DFT results

When the Si(NHSiH₃)₃-NH₂ + HCl reaction in water (Si–N bond breaking, silicon nitride cluster model) (with 3 additional explicit waters, etchant as a preformed complex at 1 M, direct adduct-free alternative to the lowest pathway located) is calculated with ωB97M-V/C-PCM//B3LYP-D4 (remark: this method missed its lab check; ωB97M-V's Si-N barriers are far below those from measured etch rates), the effective activation Gibbs energy at 25 °C (maximum rise above the lowest preceding minimum, reactants included) is 69.5 kJ/mol.
When gaseous MnBr(CO)5⁺ (cation of: bromopentacarbonylmanganese) is calculated with ωB97M-V//ωB97X-D3(BJ) (remark: a ground state's spin is unsure), the multiplicity of the most stable spin state is 2.
We ran scalar-relativistic LDA on a pair of neutral Xe and W atoms in vacuum (lowest electronic state found, relative to the separated-atom limit) (remark: not checked against measurements; lacks spin-orbit coupling, which matters here) and found that its pair potential V(r) at r = 2 Å is 4.968 eV, its pair potential V(r) at r = 2.2 Å is 1.936 eV, its pair potential V(r) at r = 2.4 Å is 0.761 eV, its pair potential V(r) at r = 2.6 Å is 0.148 eV, its pair potential V(r) at r = 2.8 Å is -0.120 eV and its pair potential V(r) at r = 3 Å is -0.207 eV.
We ran r2SCAN+rVV10 on a C atom (in CH; bonded to H, and to 3 Rh of the surface) of reacted CH2 (split into CH (on Rh) and H (on Rh)) on adsorbate-free Rh (111) facet (at a coverage of 1.01/nm²) (remark: other products may be lower) and found that its C–H bond length is 1.10 Å, its shortest C–Rh bond length to the surface is 1.95 Å, its length of the longest bond from carbon to surface rhodium is 1.97 Å and its vertical offset Δz from the highest non-H atom of the pre-adsorption surface is 1.2 Å.
When an isolated W adatom on one Ag layer pseudomorphic with Mo(110) is calculated with r2SCAN+rVV10 (remark: not checked against measurements; the clean slab's structure differs between functionals; the added element's arrangement is assumed), the lowest-barrier direction's hop activation energy is 0.290 eV and the Ea for exchange with a surface atom is 0.759 eV.
When a substitutional Ta impurity (TaGe) in diamond-cubic germanium [Fd-3m] (ground-state configuration in each charge state) is calculated with HSE06, the ΔE^f (q = 0, hydrostatic, ΔV/V0 = -1.5%) is 65 meV, the ΔE^f (q = 0, hydrostatic, ΔV/V0 = +1.5%) is -62 meV, the ΔEf at -2% biaxial strain in the (001) plane, lowest-energy defect orientation, q = 0 is 28 meV, the ΔEf at +2% biaxial strain in the (001) plane, lowest-energy defect orientation, q = 0 is -167 meV, the E_form(ε = -1%) − E_form(ε = 0), uniaxial σ ∥ [110], q = 0, lowest-energy orientation is 8 meV and the E_form(ε = +1%) − E_form(ε = 0), uniaxial σ ∥ [110], q = 0, lowest-energy orientation is -38 meV.
When InP (F-43m) with Be replacing 3.7% of the In atoms (7.3×10²⁰ cm⁻³) (periodically arranged neutral impurities, cell dimensions from r2SCAN+rVV10 for the undoped crystal, no spin-orbit interaction) is calculated with r2SCAN (remark: the same calculation in HSE06 missed its lab check), the increase in the optical absorption threshold energy is 0.369 eV, the m*h,opt is 0.531 mₑ and the intraband plasma frequency is 1.37 eV.
We ran binary-encounter-Bethe (BEB) theory on Hartree-Fock orbitals with an ωB97M-V threshold on gaseous La(OH)2 (name: dihydroxolanthanum) (remark: not checked against measurements; Hartree-Fock's electronic state may differ from DFT's) and found that its ionization rate constant Kiz for Maxwellian electrons at Te = 2 eV is 4.6e-15 m³/s, its ionization rate constant Kiz for Maxwellian electrons at Te = 3 eV is 1.4e-14 m³/s, its ionization rate constant Kiz for Maxwellian electrons at Te = 5 eV is 3.9e-14 m³/s and its ionization rate constant Kiz for Maxwellian electrons at Te = 10 eV is 1.1e-13 m³/s.
We ran HSE06-D3(BJ)//r2SCAN+rVV10 on the reaction SiH2Cl2(g) → SiHCl2* + H* (dissociative adsorption) at two neighbouring rebonded atoms at a step's foot (bare Si and bare Si) on otherwise H-terminated Si(001)-(2×1) with rebonded SB steps (surface cell area 4.73 nm²) (remark: r2SCAN+rVV10 missed its lab check on barriers; a barrierless path may exist) and found that its activation barrier relative to the adsorbed state is 0.02 eV, its ETS relative to separated reactants is -0.50 eV, its reverse barrier height Eb,rev is 2.36 eV and its ΔE‡_overall, largest rise from any state to a subsequent one is 0.02 eV.
We ran r2SCAN+rVV10//rev-vdW-DF2 on the decomposition TiF* ⟶ Ti* + F* over N/Ti-terminated TiN(100) (remark: this method puts whole depositions too far uphill) and found that its energy change of the surface reaction, each species adsorbed on its own is 1.08 eV.
We ran TASK on Cl on S's site near the interface of amorphous HfO2 on monolayer MoS2 (1.3 Å into the monolayer MoS2 from interface 1) (remark: one site in one model; shallow levels aren't counted; includes a wider rearrangement of the stack; a broken-symmetry spin state; its depth differs with its charge) and found that its q_stable at EF = EV(monolayer MoS₂) is 1 e and its energetically favored charge state for a Fermi energy at the bottom of the conduction band of single-layer MoS₂ is -2 e.
We ran r2SCAN on P-doped monoclinic Hf₀.₅Zr₀.₅O₂ (P21/c) with 12.5% of cation sites doped and charge-compensating cation vacancies on 3.12% of cation sites (unstressed, disorder represented by a single Zr₁₄Hf₁₃P₄O₆₄ quasirandom cell) (remark: not checked against measurements) and found that its tr(ε∞)/3 is 4.44.
When the reaction AlH2* + F* → Al vacancy + AlH2F(g) at a top Al atom (originally bonded to 5 F) on α-AlF3(01-12) at its fivefold site (1.92 nm² cell) is calculated with RPBE//r2SCAN+rVV10 (remark: not checked against measurements), the E_des of the etch product is 2.61 eV.
When the aqueous cleavage of the Si-O bond of Si(CH2NH2)(OH)2-OSiH3 (a cluster model of a low-k film or a silane's monolayer) by OH⁻ (3 additional explicit water molecules, 1 M etchant, associative mechanism) is calculated with LC-ωPBE-D3(BJ)/SMD//B3LYP-D4 (remark: this method missed its lab check), the effective activation Gibbs energy at 25 °C (maximum rise above the lowest preceding minimum, reactants included) is 63.7 kJ/mol and the log10 of the Eyring rate constant per bond (s⁻¹) at 25 °C and 1 M etchant is 1.6.
We ran r2SCAN on an In atom (with a share of the trapped electrons; neighbours O at 2.15, 2.22, 2.32 and 2.33 Å; nearest metal In at 2.92 Å; 2.92 Å from the defect) at interstitial H (charge -1; as a hydroxyl; nearest metals In at 2.5 Å, In at 2.7 Å, Zn at 2.7 Å, In at 2.7 Å and In at 2.9 Å) in low-density amorphous InGaZnO₄ (5.53 g/cm³) (remark: such values missed their lab check, which had only other elements; a learned potential made the glass; metals trap two of the electrons, and in HSE06 such forms are almost never as stable as charge +1; includes a lasting rearrangement of the glass) and found that its ¹¹⁵In nuclear quadrupole coupling constant (C_Q) is -268 MHz and its EFG asymmetry parameter η is 0.25.
When Ti on Ca's site in CaF2 [Fm-3m] is calculated with r2SCAN with HSE06 band edges (remark: a charge may not be stable; this method missed its lab check), the lowest stable charge state q is -2 e.
We ran DD-PBE0 on F on O's site in amorphous In-Ga-Zn oxide (In:Ga:Zn = 2:2:1) (at an O site originally bonded to Ga at 1.83 Å, Ga at 1.99 Å, In at 2.14 Å, Fermi level at the conduction band minimum, against ½F2 and ½O2) (remark: a learned potential made the glass; not checked against measurements; one site in one model) and found that its defect formation energy, q = +1 is -0.58 eV and its defect formation energy, q = -1 is 0.33 eV.
When a gain peak (mostly the C-H stretch of CH3 bonded to N; the 4th highest in wavenumber of 4 such) in the infrared difference spectrum (after less before, reacting groups only, field normal to the surface, 20 cm-1 line width) of the step Hf(NMe2)4 → Hf(NMe2)3* + NMe2* on bare (0001)-oriented Ru (1.0 nm² supercell) is calculated with r2SCAN+rVV10 (remark: not checked against measurements; the product may have lower forms), the increase in infrared intensity per cell (equivalent single line of the same height) is 1.3 km/mol.
We ran RPBE//rev-vdW-DF2 on the surface step CH₂CCH₂* + O* → CH₂CCH* + OH* on the (111) face of iridium (remark: not checked against measurements) and found that its energy change of the surface reaction, each species adsorbed on its own is 0.10 eV.
We ran r2SCAN on an In atom (bonded to 6 O; 3.78 Å from the defect) at interstitial H (charge -1; as a hydroxyl; nearest metals In at 2.5 Å, Zn at 2.7 Å, In at 2.8 Å, In at 2.8 Å and In at 3.1 Å) in amorphous In-Ga-Zn oxide (In:Ga:Zn = 2:1:3) (remark: such values missed their lab check, which had only other elements; a learned potential made the glass; it may ionize in a larger cell; metals trap two of the electrons, and in HSE06 such forms are almost never as stable as charge +1; includes a lasting rearrangement of the glass) and found that its ¹¹⁵In nuclear quadrupole coupling constant (C_Q) is -175 MHz and its EFG asymmetry parameter η is 0.80.
We ran harmonic transition-state theory on RPBE//rev-vdW-DF2 on the reaction SiI3CH3* → SiI2CH3* + I* on Cu(111) (remark: the reactant is unbound in this method, so this means little) and found that its log10 of the forward rate constant in s⁻¹ at 200 °C is 11.5, its log10 of the forward rate constant in s⁻¹ at 300 °C is 11.8 and its log10 of the forward rate constant in s⁻¹ at 400 °C is 12.0.
When La₃Pd₄Zn₄ [Immm] (r2SCAN-relaxed structure, a < b < c) is calculated with LAK + Boltzmann transport with a constant relaxation time (remark: the same calculation in r2SCAN missed its lab check on Hall coefficients for a constant mean free path), the ordinary low-field Hall coefficient RH for B ∥ a at 295 K (negative for electrons) is -3.67 ×10⁻¹⁰ m³/C, the ordinary RH at 295 K (H ∥ b, low-field limit, negative if electron-like) is 0.168 ×10⁻¹⁰ m³/C, the ordinary Hall resistivity per unit field ρH/B at 295 K for weak B along c (negative for electron-like conduction) is -0.950 ×10⁻¹⁰ m³/C and the ordinary Hall effect (OHE) coefficient averaged over orientations at 295 K (weak field, negative for electrons) is -1.48 ×10⁻¹⁰ m³/C.
When the reaction Mo(PhEt)(PhEt·H)* + H2 → Mo(PhEt·H)(H2)* + PhEt (with the co-reactant's H-H bond parted) on amorphous SiO2 with 4.1 OH per nm², carrying the product of O-H* + Mo(PhEt)2 → O-Mo(PhEt)(PhEt·H)* (1.45 nm² surface unit cell) is calculated with optB88-vdW//r2SCAN+rVV10 (remark: not checked against measurements; a structure isn't fully relaxed; one patch of a glass that a learned potential made; the precursor's own reaction is doubtful; the slab has a lower form), the energy of the separated products relative to the separated reactants is 2.51 eV.
When B₂Mo₂Ta [P4/mbm] (r²SCAN geometry) is calculated with HSE06 + Boltzmann transport with a constant mean free path (remark: not checked against measurements), the relative resistivity change in a transverse magnetic field (orbital effect, averaged over three axes, B times mean free path of 100 T nm) is 1.4 %, the relative resistivity change in a transverse magnetic field (orbital effect, averaged over three axes, B times mean free path of 1000 T nm) is 28 %, the orbital LMR at B × MFP = 100 T nm (mean of three axes) is 0.61 % and the orbital LMR at B × MFP = 1000 T nm (mean of three axes) is 12 %.